At the hybrid DFT (HSE06) level, GaAlB2P4 in Pm shows an enthalpy of formation of -0.25 eV atom⁻¹.